DFT results

Compound	Symmetry	Method	Remark	Result	experiment
Sn3Ta7O20	C2/c	r2SCAN	the magnetic order is undecided	maximum local moment m_max 0.12 μ_B; abs(P(E_F)) 43 %; E(lowest non-FM order) − E(FM) 3.4 meV per magnetic atom	-
HoNb4Se8	P6_3/mmc	r2SCAN+rVV10	4f moments left out; the magnetic order is undecided	maximum local moment m_max 0.09 μ_B; net magnetization 0.02 T; abs(P(E_F)) 21 %; E(lowest non-FM order) − E(FM) 2 meV per magnetic atom	-
Ba5Ir6B6	I4/mmm	r2SCAN+rVV10	-	maximum local moment m_max 0.13 μ_B; net magnetization 0.02 T; abs(P(E_F)) 11 %	-
Gd4NiHf2O12	P1	r2SCAN	the magnetic order is undecided	maximum local moment m_max 6.81 μ_B; net magnetization 0.09 T; E(lowest non-FM order) − E(FM) -8 meV per magnetic atom	-
Ti7Ta5Pd16	P4/mmm	r2SCAN	-	maximum local moment m_max 0.55 μ_B; net magnetization 0.00 T; abs(P(E_F)) 0.00 %; E(lowest non-FM order) − E(FM) -11 meV per magnetic atom	-
CeCmO4	R-3m	r2SCAN	the magnetic order is undecided	maximum local moment m_max 5.87 μ_B; net magnetization 0.88 T; E(lowest non-FM order) − E(FM) 3 meV per magnetic atom	-
K2CoCr4O14·2H2O	P-1	r2SCAN+U	the magnetic order is undecided	maximum local moment m_max 2.60 μ_B; net magnetization 0.10 T; E(lowest non-FM order) − E(FM) 0.0 meV per magnetic atom	-
wurtzite manganous oxide	-	r2SCAN+U	-	maximum local moment m_max 4.01 μ_B; net magnetization 0.00 T; E(lowest non-FM order) − E(FM) -139 meV per magnetic atom	MnO (phase not stated): ordered moment = 4.58 μB (for Mn, type-II antiferromagnetic phase)
Mn3(SeO3)4	P-1	r2SCAN+U+rVV10	the magnetic order is undecided	maximum local moment m_max 4.17 μ_B; net magnetization 0.57 T; E(lowest non-FM order) − E(FM) 0.0 meV per magnetic atom	-
Bi16MoSb15Te48	Cm	r2SCAN+rVV10	the magnetic order is undecided	maximum local moment m_max 2.22 μ_B; net magnetization 0.01 T; E(lowest non-FM order) − E(FM) 0.0 meV per magnetic atom	-
MnCoNi3Pt4	Cm	r2SCAN	-	maximum local moment m_max 3.79 μ_B; net magnetization 0.92 T; abs(P(E_F)) 48 %; E(lowest non-FM order) − E(FM) 18 meV per magnetic atom	-
perovskite SmVO3	-	r2SCAN+U	4f moments left out	maximum local moment m_max 1.50 μ_B; net magnetization 0.00 T; E(lowest non-FM order) − E(FM) -7 meV per magnetic atom	-
Rb3MnRh2Sn4O14	P-1	r2SCAN	the magnetic order is undecided	maximum local moment m_max 3.31 μ_B	-
KCo3O6	Pmm2	r2SCAN	-	maximum local moment m_max 0.78 μ_B; net magnetization 0.00 T; E(lowest non-FM order) − E(FM) -10 meV per magnetic atom	-
Mn5Ga2N	Cmmm	r2SCAN	-	maximum local moment m_max 3.57 μ_B; net magnetization 0.40 T; abs(P(E_F)) 2 %; E(lowest non-FM order) − E(FM) -117.1 meV per magnetic atom	-
KSrCa3Co8GaGe7	P4/nmm	r2SCAN+rVV10	the magnetic order is undecided	maximum local moment m_max 0.67 μ_B; net magnetization 0.00 T; abs(P(E_F)) 0.00 %; E(lowest non-FM order) − E(FM) -3 meV per magnetic atom	-
MgNi2O4	Cccm	r2SCAN+U	-	maximum local moment m_max 1.67 μ_B; net magnetization 0.00 T; E(lowest non-FM order) − E(FM) -85 meV per magnetic atom	-
Ca2Fe10O17	P321	r2SCAN+U	-	maximum local moment m_max 3.94 μ_B; net magnetization 0.00 T; E(lowest non-FM order) − E(FM) -211 meV per magnetic atom	-
MgTaN2	P63/mmc	r2SCAN	the magnetic order is undecided	maximum local moment m_max 0.25 μ_B; net magnetization 0.20 T; abs(P(E_F)) 61 %; E(lowest non-FM order) − E(FM) 1 meV per magnetic atom	-
VMnSn2Sb2	F222	r2SCAN+rVV10	-	maximum local moment m_max 3.61 μ_B; net magnetization 0.22 T; abs(P(E_F)) 1 %; E(lowest non-FM order) − E(FM) 42 meV per magnetic atom	-
ThNi	Cmcm	r2SCAN	the magnetic order is undecided	maximum local moment m_max 0.04 μ_B; net magnetization 0.03 T; abs(P(E_F)) 17 %; E(lowest non-FM order) − E(FM) 1 meV per magnetic atom	-
YMo19O59	P1	r2SCAN+U	the magnetic order is undecided	maximum local moment m_max 0.71 μ_B; net magnetization 0.01 T; E(lowest non-FM order) − E(FM) 0.0 meV per magnetic atom	-
Nb4IrB4	Immm	r2SCAN	the magnetic order is undecided	maximum local moment m_max 0.18 μ_B; net magnetization 0.03 T; abs(P(E_F)) 16 %; E(lowest non-FM order) − E(FM) 0.0 meV per magnetic atom	-
MnAlI3	R-3	r2SCAN+U+rVV10	-	maximum local moment m_max 4.62 μ_B; net magnetization 0.00 T; E(lowest non-FM order) − E(FM) -3 meV per magnetic atom	-
NiPd5	P4/mmm	r2SCAN	-	maximum local moment m_max 1.11 μ_B; net magnetization 0.36 T; abs(P(E_F)) 67 %; E(lowest non-FM order) − E(FM) 28 meV per magnetic atom	-
Ba24PaZr2TcO32	P4/mmm	r2SCAN	the magnetic order is undecided	maximum local moment m_max 2.25 μ_B; net magnetization 0.04 T; E(lowest non-FM order) − E(FM) 0.0 meV per magnetic atom	-
NaNiAsO4	R-3	r2SCAN+U	-	maximum local moment m_max 1.71 μ_B; net magnetization 0.00 T; E(lowest non-FM order) − E(FM) -4 meV per magnetic atom	-
WReO6	C2	r2SCAN	-	maximum local moment m_max 0.30 μ_B; net magnetization 0.00 T; E(lowest non-FM order) − E(FM) -5 meV per magnetic atom	-
Mn2InN	P6_3/mmc	PBEsol	-	maximum local moment m_max 1.48 μ_B; net magnetization 0.00 T; abs(P(E_F)) 0.00 %; E(lowest non-FM order) − E(FM) -124 meV per magnetic atom	-
MnAl2As3	R3m	r2SCAN	-	maximum local moment m_max 4.03 μ_B; net magnetization 0.36 T; abs(P(E_F)) 100 %; E(lowest non-FM order) − E(FM) 10 meV per magnetic atom	-
Ba24HgHf5O36	P-3	r2SCAN0	the magnetic order is undecided	maximum local moment m_max 0.34 μ_B; net magnetization 0.02 T; E(lowest non-FM order) − E(FM) 221 meV per magnetic atom	-
Ni2CuZn	P4/mmm	r2SCAN	the magnetic order is undecided	maximum local moment m_max 0.47 μ_B; net magnetization 0.00 T; abs(P(E_F)) 0.00 %; E(lowest non-FM order) − E(FM) -3 meV per magnetic atom	-